Simulation summary

1. indium ejected from its site in the InP lattice: DFT (PBEsol) relaxation volume ΔV per pair -6.17 Å^3
2. In knocked out of InAs at −2.3% strain: DFT (PBEsol) relaxation volume ΔV per pair -18.1 Å^3